First-principles data

r2SCAN+rVV10 run on a shorted capacitor of wurtzite Al0.67Sc0.33N (0001) between Nb(110) electrodes, 8 cation planes thick, ordered alloy with zigzag chains of the rarer cation, bcc Nb strained to fit the film, abrupt single-domain model, at the interface that the polarization points away from (remark: not checked against measurements; the electrode is strained by up to 5.1%) finished: areal density of contacts from the film's Sc to the electrode's Nb = 12.1 per nm², shortest length of contacts from the film's Sc to the electrode's Nb = 2.88 Å, mean length of contacts from the film's Sc to the electrode's Nb = 3.13 Å